* Pd15CuIn4 in P4/mmm, neutral N interstitial, 40-atom cell: DFT-r2SCAN largest shift of a host atom 0.204 Å
* CoBiAsO₅ in P1̄, Liᵢ (q = 0) center, cell size N_atoms = 32: DFT-r2SCAN largest shift of a host atom 0.285 Å
* Si₁₃C in Imm2, V_Si (q = 0) center (site 3 of 7), cell size N_atoms = 28: DFT-r2SCAN largest shift of a host atom 0.449 Å
* Cu₇BiO₁₂ in Im3̄, Cᵢ (q = 0) center, cell size N_atoms = 40: DFT-r2SCAN largest shift of a host atom 1.097 Å